DFT results

## W2Mo2S7Se in Pm, -3% uniaxial strain along [010]
HSE06@PBE results
calculated smallest direct gap: 1.731 eV

## vacancy-ordered double perovskite potassium hexabromostannate in No. 225, +1.6% biaxial strain parallel to (001)
DFT-r2SCAN results
calculated smallest direct gap: 1.598 eV

## Ti3Si3N8 in No. 174
RPBE results
calculated smallest direct gap: 2.169 eV

## HfZrO4 (HZO) in No. 7
HSE06@PBE results
calculated smallest direct gap: 6.295 eV